Simulation summary

amorphous Ga-Zn oxide (Ga:Zn = 5:1), Ga atom (with a share of the trapped electrons; neighbours O at 1.86, 1.90 and 1.97 Å; nearest metal Zn at 2.46 Å; 3.35 Å from the defect) at interstitial H (charge -1; as a hydroxyl; nearest metals Ga at 2.3 Å, Zn at 2.8 Å, Ga at 3.0 Å, Ga at 3.1 Å and Ga at 3.1 Å) by r2SCAN ΔSCF (remark: not checked against measurements; a learned potential made the glass; metals trap two of the electrons, and in HSE06 such forms are almost never as stable as charge +1; without the cell's charged background, about 0.2 eV higher per unit of positive charge) → Ga 2p binding energy relative to the average for gallium in the defect-free film -0.85 eV
reaction cyclo[CH2CH2CH2CH2CH2]* → cyclo[CH2CH2CH2CH2CH]* + H* on Si-terminated hexagonal MoSi2(10-11) by r2SCAN+rVV10//rev-vdW-DF2 (remark: the same calculation in rev-vdW-DF2 missed its lab check; the barrier may be too low, as DFT didn't follow the whole path) → transition-state energy relative to the adsorbed reactant 1.40 eV, E$_{TS}$ relative to the gas-phase reactant 0.97 eV
Mo(110) with an adatom, reaction Mo* + Hhfac(g) → Mo(hfac)* + 0.5 H2(g) at the added Mo atom (originally bonded to 4 Mo), 1.75 nm² surface cell by rev-vdW-DF2//r2SCAN+rVV10 (remark: not checked against measurements; a state may be metastable) → ΔE of ligand uptake -3.37 eV
AlN (F$\bar{4}$3m), intrinsic stacking fault (ISF) on (111) by r²SCAN → dilatation normal to the fault plane -0.044 Å, fault-induced potential step ΔV (electron potential energy), crossing towards the cation face 0.499 eV
bare RuAl(110) surface, C atom (bonded to H, N and 2 C; one of 2 alike) of intact adsorbed SiH3(NiPr2), surface concentration Γ = 1.00 nm⁻² by RPBE ΔSCF on r2SCAN+rVV10 geometries (remark: its lab check passed, but had no case like this; at best metastable, as a reacted form is lower) → binding energy of the C 1s photoemission line (zero at the Fermi level, calibrated using one measured line) 285.87 eV
CH$_{3}$C(CH$_{3}$)N(ads) → CH$_{3}$C(CH$_{2}$)N(ads) + H(ads) on Si-terminated CoSi$_{2}$(111) by rev-vdW-DF2 → transition-state C–H bond length for the bond being broken 1.62 Å, magnitude of the TS imaginary frequency with the slab atoms held fixed 1217 cm^-1, net adsorbate charge at the transition state from Bader analysis -1.05 e, ZPE(TS) − ZPE(reactant state) -0.18 eV
gaseous GeEtCl⁺, doublet, cation of: chloro(ethyl)germanium by ωB97X-D3(BJ) → Hirshfeld charge on Ge 0.69 e, q$_{Hirshfeld}$(Et) 0.28 e, Hirshfeld charge on Cl 0.03 e, Hirshfeld spin density on Ge 0.51, Hirshfeld spin population on the ethyl ligand 0.38, Hirshfeld spin density on Cl 0.10
amorphous 3:1:2 indium-gallium-zinc oxide, O atom (bonded to 1 In, 1 Ga and 1 Zn; 3.91 Å from the defect) at interstitial H (charge -1; as H on metal; nearest metals In at 1.8 Å, Zn at 1.8 Å, In at 2.8 Å, Zn at 2.8 Å and Zn at 3.0 Å) by LAK on r2SCAN geometries (remark: such values missed their lab check; a learned potential made the glass; usually not the lowest form at this charge; includes a lasting rearrangement of the glass) → C_Q (e²qQ/h) of ¹⁷O 4.03 MHz